Calculated properties

Ag2Zn7 (P-31m), Cd substituting for Ag, 1 in 6 by r²SCAN => a-axis length 4.865 Å, lattice constant c 6.613 Å, mean dopant-site bond length (CN = 12) 2.821 Å, ΔV_atom/V_atom 1.410 %
LiTi3O6 (R3) by r²SCAN => a-axis length 5.046 Å, lattice constant c 13.67 Å
monoclinic Sn2InSbSe5 (#4), Bi-on-Sn substitution (2-fold site), 1 in 8 by r²SCAN+rVV10 => a-axis length 4.132 Å, b-axis length 12.81 Å, lattice constant c 9.594 Å, mean dopant-site bond length (CN = 2) 2.854 Å, ΔV_atom/V_atom 0.601 %
tetragonal Pd3Al (#127) by r²SCAN => a-axis length 5.366 Å, lattice constant c 4.051 Å